Computed values

r2SCAN predicts that the (001) surface of LaGa3 (space group C2/m) (6.9 Å film) has a work function of 4.02 eV.
SevenNet-l3i5 (machine-learned potential) gives NbMo<sub>2</sub>CrN<sub>2</sub> (niobium molybdenum chromium nitride) (space group P4mm, #99) (remark: doubtful: it relaxed to a cell whose proportions differ from the given one's by over 8%) a volume of 12.0 Å³ per atom.